r²SCAN predicts that a neutral platinum self-interstitial (Ptᵢ) in Au₂PtY in I-4m2, tetragonal (periodic cell with 36 atoms) has a density of states within about 0.4 eV of the Fermi level of 0.352 states/eV per atom.